First-principles data

| compound | case | functional | remark | binding energy of H relative to interstitial H at 6.9 Å into the amorphous InGaZn4O7, positive for bound, E_F at the a-InGaZn4O7 CBM [eV] |
|---|---|---|---|---|
| C on O's site with added H near the interface of amorphous Al2O3 on amorphous InGaZn4O7 | 6.6 Å into the amorphous InGaZn4O7 from interface 1 | r2SCAN | one site in one model; includes a wider rearrangement of the stack; an unsure charge correction; the passivant doesn't stay bonded at the defect; its depth differs with its charge; not checked against measurements | -0.30 |